{"compound": "Na3SbTe3", "space_group": "P213, cubic", "method": "r²SCAN+rVV10", "formation energy from the elements [eV per atom]": -0.8}